Calculated properties

[G0W0@ωB97X-D3(BJ)//ωB97X-D3(BJ)] gaseous PCl2(NEt2), name: dichloro(diethylamino)phosphine (remark: not checked against measurements): BE of occupied level 22 (levels counted from the highest, degeneracies grouped) = 29.0 eV